Calculated properties

Compound	Space group	Case	experiment	Functional	Remark	Result
rock salt InAs	Fm$\bar{3}$m	substitutional Ge on the In site (Ge$_{\mathrm{In}}$), substituted fraction x = 1/16	-	SOGGA	doubtful: it includes the strain energy of another functional's geometry	energy of substitution 0.18 eV
TaCoAl5	P4/mmm	Cu substituting for Co, 1 in 4	-	r2SCAN+rVV10	-	energy of substitution 1.17 eV
BaAgBiSe$_3$ (barium silver bismuth selenide)	P2$_1$/m	(010)-oriented surface, 4.3 Å slab	-	r²SCAN	-	ionization potential 4.89 eV
LuScS2Br2	Pmm2	-	-	r2SCAN+D3(BJ)	-	formation energy from the elements -2.31 eV per atom
LaScNi2Si2	-	(11-20) film, about 8 Å thick (on the ordered crystal's own axes), with Y for the outermost La	-	HSE	-	electron work function 4.23 eV
Zn4SSeTe2	R3m	v_Te^0 (site 2 of 2), supercell size: 32 atoms, reference: pure elements	-	PET-OMAD-S (machine-learned potential)	-	E$_{form}$ 2.83 eV
MgLa2HfO6	-	(11-20) film, about 11 Å thick, with Se for the outermost O	-	HSEsol+SOC	-	calculated bandgap energy 3.64 eV
SrLaZn$_2$Si$_2$ (strontium lanthanum zinc silicide)	-	(11$\bar{2}$0)-oriented film, about 8 Å thick, orientation given in the ordered crystal's axes, with gadolinium in place of the outermost lanthanum	-	GGA-PBEsol	-	electron work function 3.52 eV
Ti$_4$TaNb$_3$C$_8$ (titanium tantalum niobium carbide)	C2/m	neutral Ti vacancy (V$_{\mathrm{Ti}}$) (site 1 of 2), 48 atoms per supercell	-	HSE12s	-	density of states within about 0.4 eV of the Fermi energy 0.212 states/eV per atom
La$_2$Zn$_5$Sn intermetallic	P2$_1$/m	substitutional Ca on the La site (Ca$_{\mathrm{La}}$) (15-fold site), substituted fraction x = 1/8	-	r2SCAN+rVV10	-	energy of substitution 0.69 eV
Ti$_5$TaRu$_6$ intermetallic	Immm	(001)-oriented surface, 19.5 Å slab	-	HSE	-	electron work function 4.54 eV
Sc3InN4	Pm-3m	C substituting for N (next to 6 Sc), 12.5% C	-	GGA-PBEsol	-	unit-cell edge length a 4.542 angstrom; average distance from the impurity site to the 6 nearest atoms 2.280 angstrom; relative change in volume per atom 1.184 %
Ir$_4$Ni intermetallic	R$\bar{3}$m	(0001)-oriented surface, 10.7 Å slab	-	r2SCAN+rVV10	-	γ$_{surf}$ 3.10 J/m^2
Hf2CoNi2Si4	P3m1	neutral Hf vacancy (next to 3 Co), 36-atom cell	-	r²SCAN	-	density of states within about 0.4 eV of the Fermi energy 0.476 states/eV per atom
Mg2Ir3Zn3	Amm2	-	-	r2SCAN+SOC	-	density of states within about 0.4 eV of the Fermi energy 0.467 states/eV per atom
KCuFCl$_2$ (100) surface	I4/mcm	7.0 Å slab	-	GGA-PBEsol	-	electron work function 6.47 eV
MgNi4Ga3	R-3m	In substituting for Ga (8-fold site), 1 in 12	-	r²SCAN	-	density of states within about 0.4 eV of the Fermi energy 0.472 states/eV per atom
TlFeF$_6$ (thallium iron fluoride)	R$\bar{3}$	neutral F self-interstitial (F$_{\mathrm{i}}$), 32 atoms per supercell	-	TASK	-	total spin magnetic moment of the cell 19 Bohr magnetons; largest local spin magnetic moment μ$_{spin}$ 4.380 Bohr magnetons
SrLu$_2$O$_4$ (strontium lutetium oxide)	Cmcm	-	-	r²SCAN	-	calculated largest gap near E$_F$ 3.448 eV; calculated energy gap between occupied and unoccupied states 3.448 eV
Nb12CuPb3	Fm-3	-	-	HSEsol	-	calculated bandgap energy 0.00 eV
ZrCu$_2$Sn intermetallic	P6$_3$/mmc	neutral H at an interstitial site (H$_{\mathrm{i}}$), relative to the pure elements, supercell of 32 atoms	-	MACE-MPA-0 (machine-learned potential)	-	E$_{form}$ 0.40 eV
monoclinic ZnP$_2$	-	substitutional Pb on the Zn site (Pb$_{\mathrm{Zn}}$) (site 1 of 2), substituted fraction x = 1/16	-	HSE	-	energy of substitution 3.11 eV
Mg$_2$Zn$_3$S$_4$Se	Cm	-	-	MACE-MPA-0 (machine-learned potential)	-	Hill shear modulus 24.78 GPa; VRH-averaged elastic modulus E 65.47 GPa; Voigt-Reuss-Hill Poisson ratio ν$_{VRH}$ 0.321; longitudinal acoustic velocity (polycrystalline average) 5.258 km/s; polycrystalline transverse sound velocity 2.701 km/s; Debye temperature (elastic) 320.9 K
SnO	P212121	(010) surface, 13.6 Å film	SnO (P4/nmm): ionisation energy = 4.65 eV (film, p-type, measured in air, photoelectron spectroscopy in air)	HSE	-	ionization potential 5.11 eV
VSe2H	R3m	sheet, 3 layers	-	rVV10	-	ionization potential 5.53 eV
Yb$_3$Pd$_4$ intermetallic	R$\bar{3}$	neutral Yb on the Pd site (Yb$_{\mathrm{Pd}}$) (site 1 of 3), 28 atoms per supercell	-	GGA-PBEsol	doubtful	density of states within about 0.4 eV of the Fermi energy 6.923 states/eV per atom
Ca$_6$Cu$_2$N$_4$SO	I4/mmm	-	-	HSE	-	density of states within about 0.4 eV of the Fermi energy 0.373 states/eV per atom
Ag2ZnSnS3Te	P1	As substituting for S (site 2 of 2), 1 in 15	-	r²SCAN	-	unit-cell edge length a 5.648 angstrom; lattice parameter b 5.676 angstrom; c lattice constant 7.360 angstrom; average distance from the impurity site to the 4 nearest atoms 2.511 angstrom; relative change in volume per atom 0.386 %
RhPd$_2$Cu$_5$ intermetallic	I4/mmm	neutral Rh on the Pd site (Rh$_{\mathrm{Pd}}$), 32 atoms per supercell	-	vdW-DF3-opt1	-	density of states within about 0.4 eV of the Fermi energy 0.969 states/eV per atom
AgZn4	Immm	-	-	PET-MAD-S 1.6 (machine-learned potential)	-	volume 14.9 A^3/atom
HgZn$_2$SSe$_2$	Pm	neutral Hg on the S site (Hg$_{\mathrm{S}}$) (next to 3 Hg and 1 Zn), 24 atoms per supercell	-	r²SCAN	doubtful	calculated energy gap between occupied and unoccupied states 0.139 eV
Ce4Rh12Si	Im-3m	-	-	r²SCAN	-	unit-cell edge length a 8.244 angstrom